{"formula": "Tl3In3VBr8", "sg": "R-3m", "xc": "r²SCAN+U+rVV10", "magnetic moment [μB per atom]": 0.00}
{"formula": "LaY2Al", "sg": "Immm", "xc": "DFT (r2SCAN)", "magnetic moment [μB per atom]": 0.00}
{"formula": "Na3Hg2IrO6", "sg": "C2/m", "xc": "DFT (r2SCAN)", "magnetic moment [μB per atom]": 0.00}
{"formula": "Tl2UPu2S6", "sg": "C2/m", "xc": "r²SCAN+rVV10", "magnetic moment [μB per atom]": 1.09}
{"formula": "K2AgMnCl6", "sg": "C2/m", "xc": "r²SCAN+U+rVV10", "magnetic moment [μB per atom]": 0.40}
{"formula": "La5Ti4O15", "sg": "P21/c", "xc": "r²SCAN+U", "magnetic moment [μB per atom]": 0.04}
{"formula": "AgBe2Cl6", "sg": "C2/c", "xc": "DFT (r2SCAN)", "magnetic moment [μB per atom]": 0.11}
{"formula": "Y4PdS2", "sg": "Cmcm", "xc": "DFT (r2SCAN)", "magnetic moment [μB per atom]": 0.06}
{"formula": "FeInCr2O8", "sg": "C2/m", "xc": "r²SCAN+U", "magnetic moment [μB per atom]": 0.25}
{"formula": "Sc2Ru5ZnSi2", "sg": "P4/mbm", "xc": "DFT (r2SCAN)", "magnetic moment [μB per atom]": 0.13}
{"formula": "V12PtGe3", "sg": "Pmmm", "xc": "DFT (r2SCAN)", "magnetic moment [μB per atom]": 0.00}
{"formula": "MoCo2Rh", "sg": "Ama2", "xc": "DFT (r2SCAN)", "magnetic moment [μB per atom]": 0.00}